With r2SCAN, we obtain for Ca8Fe3N8 [C2/m] a D_calc of 3.32 g cm⁻³, an E_compound − E_competing phases of 7 meV per atom, a cohesive energy of the solid of 4.55 eV atom⁻¹ and a total DOS at the Fermi energy of 0.12 per eV per atom.
Calculations on Ti3NbC4 [Cmmm] with r2SCAN+rVV10 yield a D_calc of 5.69 g cm⁻³, an E_compound − E_competing phases of 1 meV per atom, a cohesive energy of the solid of 7.50 eV atom⁻¹ and a total DOS at the Fermi energy of 0.22 per eV per atom.
Calculations on Ir5Sn7 [I4mm] with r2SCAN yield a D_calc of 12.44 g cm⁻³, an E_compound − E_competing phases of 3 meV per atom, a cohesive energy of the solid of 5.14 eV atom⁻¹ and a total DOS at the Fermi energy of 0.35 per eV per atom.
In experiments on Sr3Ga2P4 (C2/c), the density is 3.931 g/cm³ (monoclinic, single crystal, 200 K, X-ray density). Calculations on Sr3Ga2P4 [C2/c] with r2SCAN+rVV10 yield a D_calc of 3.94 g cm⁻³, an E_compound − E_competing phases of -15 meV per atom and a cohesive energy of the solid of 3.96 eV atom⁻¹.
With r2SCAN+U, we obtain for KMn3O6 [Cm] a D_calc of 3.53 g cm⁻³ and an E_compound − E_competing phases of 13 meV per atom.
With r2SCAN, we obtain for Ti3GeO8 [C222] a D_calc of 4.26 g cm⁻³, an E_compound − E_competing phases of 30 meV per atom and a cohesive energy of the solid of 6.31 eV atom⁻¹.
With r2SCAN, we obtain for La3In7 [Cmmm] a D_calc of 7.31 g cm⁻³, an E_compound − E_competing phases of 55 meV per atom, a cohesive energy of the solid of 3.45 eV atom⁻¹ and a total DOS at the Fermi energy of 0.57 per eV per atom.
Experiment gives B4C (boron carbide type, R-3m) a density of 2.52 g/cm³. Experiment gives B4C (rhombohedral, R-3m) a cohesive energy of 6.36 eV per atom (atomization energy from thermochemical data at 298 K). Calculations on B4C [Cm] with r2SCAN+rVV10 yield a D_calc of 2.55 g cm⁻³, an E_compound − E_competing phases of -45 meV per atom and a cohesive energy of the solid of 6.71 eV atom⁻¹.
Calculations on CuSi2P3 [Cc] with r2SCAN+rVV10 yield a D_calc of 3.32 g cm⁻³, an E_compound − E_competing phases of -103 meV per atom and a cohesive energy of the solid of 4.34 eV atom⁻¹.
With r2SCAN, we obtain for La3As2Te [C2/m] a D_calc of 6.16 g cm⁻³, an E_compound − E_competing phases of 8 meV per atom, a cohesive energy of the solid of 5.19 eV atom⁻¹ and a total DOS at the Fermi energy of 0.35 per eV per atom.
Calculations on Mg2CdTe3 [Cc] with r2SCAN+rVV10 yield a D_calc of 4.46 g cm⁻³, an E_compound − E_competing phases of 2 meV per atom and a cohesive energy of the solid of 2.94 eV atom⁻¹.
Calculations on Ba2CuO2I [P21/m] with r2SCAN+U+rVV10 yield a D_calc of 4.94 g cm⁻³ and an E_compound − E_competing phases of -5 meV per atom.
As measured, Hg3ZrSe2Cl6 (phase not stated) has a density of 5.42 g/cm³ (calculated from lattice parameters, X-ray density). Calculations on Hg3ZrSe2Cl6 [P21/c] with r2SCAN+rVV10 yield a D_calc of 5.47 g cm⁻³, an E_compound − E_competing phases of -34 meV per atom and a cohesive energy of the solid of 3.07 eV atom⁻¹.
With HSE06, we obtain for Y2GeP [Cmcm] a D_calc of 5.12 g cm⁻³ and an E_compound − E_competing phases of 10 meV per atom.
With r2SCAN, we obtain for Sr2(CN2)Cl2 [C2/m] a D_calc of 3.20 g cm⁻³, an E_compound − E_competing phases of -38 meV per atom and a cohesive energy of the solid of 5.16 eV atom⁻¹.
With r2SCAN, we obtain for YMg2O3 [Immm] a D_calc of 4.56 g cm⁻³, an E_compound − E_competing phases of 344 meV per atom, a cohesive energy of the solid of 5.43 eV atom⁻¹ and a total DOS at the Fermi energy of 0.12 per eV per atom.
With PBEsol, we obtain for Pd7Te [Fm-3m] a D_calc of 11.85 g cm⁻³, an E_compound − E_competing phases of 29 meV per atom and a total DOS at the Fermi energy of 1.29 per eV per atom.
Calculations on MgV5O12 [P1] with r2SCAN+U yield a D_calc of 3.24 g cm⁻³ and an E_compound − E_competing phases of 43 meV per atom.
As measured, ZnSe (P63mc) has a density of 5.26 g/cm³ (wurtzite, 300 K). As measured, ZnSe (phase not stated) has a cohesive energy of 125 kcal/mol (four-coordinate structure). Calculations on wurtzite ZnSe [P63mc] with r2SCAN+rVV10 yield a D_calc of 5.34 g cm⁻³, an E_compound − E_competing phases of -490 meV per atom and a cohesive energy of the solid of 3.02 eV atom⁻¹.
With vdW-DF-cx, we obtain for SbTe2 [P-3m1] a D_calc of 6.72 g cm⁻³, an E_compound − E_competing phases of 53 meV per atom and a total DOS at the Fermi energy of 0.65 per eV per atom.
Calculations on P4O7S [P-1] with r2SCAN+rVV10 yield a D_calc of 2.46 g cm⁻³, an E_compound − E_competing phases of 80 meV per atom and a cohesive energy of the solid of 4.82 eV atom⁻¹.
In experiments on BiVO4 (I41/amd), the density is 6.25 g/cm³ (dreyerite, X-ray). Calculations on tetragonal zircon BiVO4 with r2SCAN yield a D_calc of 6.26 g cm⁻³, an E_compound − E_competing phases of -65 meV per atom and a cohesive energy of the solid of 5.15 eV atom⁻¹.
Calculations on Sr2MnO4 [I4/mmm] with r2SCAN yield a D_calc of 5.46 g cm⁻³ and an E_compound − E_competing phases of -8 meV per atom.
Calculations on Cs2TcF6 [P-3m1] with r2SCAN yield a D_calc of 4.68 g cm⁻³, an E_compound − E_competing phases of -63 meV per atom and a cohesive energy of the solid of 4.32 eV atom⁻¹.
With r2SCAN+rVV10, we obtain for Ca2In2Se5 [P-3m1] a D_calc of 4.58 g cm⁻³, an E_compound − E_competing phases of 27 meV per atom and a cohesive energy of the solid of 3.97 eV atom⁻¹.
With r2SCAN, we obtain for ZrAsSe [P4/nmm] a D_calc of 6.83 g cm⁻³, an E_compound − E_competing phases of 90 meV per atom and a total DOS at the Fermi energy of 0.36 per eV per atom.
Calculations on LuTiO3F [C2/m] (spin-unpolarized) with r2SCAN yield a D_calc of 6.13 g cm⁻³ and a cohesive energy of the solid of 6.78 eV atom⁻¹.
With r2SCANh, we obtain for hexagonal ErGaO3 a D_calc of 7.96 g cm⁻³ and an E_compound − E_competing phases of 25 meV per atom.
Calculations on MgPt2Sn2 [P-3m1] with r2SCAN+rVV10 yield a D_calc of 10.99 g cm⁻³, an E_compound − E_competing phases of 72 meV per atom, a cohesive energy of the solid of 4.76 eV atom⁻¹ and a total DOS at the Fermi energy of 0.20 per eV per atom.
Calculations on Ba2PrV3O11 [P21/c] with r2SCAN+U yield a D_calc of 4.66 g cm⁻³ and an E_compound − E_competing phases of 7 meV per atom.
With r2SCAN+D4, we obtain for Te2O3F2 [P-1] a D_calc of 5.61 g cm⁻³ and an E_compound − E_competing phases of -18 meV per atom.
Calculations on LiSn3AsTe5 [R3m] with HSE06 yield a D_calc of 6.02 g cm⁻³ and an E_compound − E_competing phases of 49 meV per atom.